HISS gives a Si vacancy with added H near the interface of SiO2 on Si(001) (model 3) (3.4 angstroms inside the silicon from interface 1) (remark: one site in one model; the same calculation in HSE06 missed its lab check) an ε(+1/0) − E_VBM, Si of 0.60 eV.